First-principles data

| compound | symmetry | case | method | remark | calculated band gap [eV] |
|---|---|---|---|---|---|
| ZrIrFe | Imma | - | r2SCAN | - | 0.00 |
| tetragonal NiTaTi$_{2}$(110) surface | P4/mmm | 6.3 Å film | SOGGA | - | 0.00 |
| tetragonal Mn$_{3}$TaTi$_{2}$(110) surface | P4/mmm | 6.3 Å film | WC | doubtful | 0.00 |
| monoclinic LuO$_{8}$ScTa$_{2}$ | P2 | - | mBJ | - | 5.15 |